crystal & space group & case & theory & remark & formation energy from the elements [eV per atom] \\
\hline
LaCrSe$_3$ & Pnma, #62 & - & HSE06 & doubtful: it includes the strain energy of another functional's geometry & -1.58 \\
Sc4BBr3Cl2 & C2/m & - & MACE-MPA-0 (machine-learned potential) & - & -1.58 \\
Sr4FePtO8 & Cmmm & - & PBEsol & - & -2.17 \\
BaCa$_2$Au$_2$ & I4/mmm, #139 & - & SevenNet-0 (machine-learned potential) & - & -0.65 \\
LaRuIn & P$\bar{6}$2m, #189 & - & vdW-DF-cx & doubtful: it includes the strain energy of another functional's geometry & -0.31 \\
Sr2ZnSb2 & Ibam & - & AM05 & doubtful: it includes the strain energy of another functional's geometry & -0.85 \\
Hf$_3$TiS$_4$Se$_4$ & Cm, #8 & 2D form, 1-layer slab & r2SCAN+D3(BJ) & - & -1.55 \\
CrIr & P-6m2 & - & PET-OMat-S (machine-learned potential) & - & -0.14 \\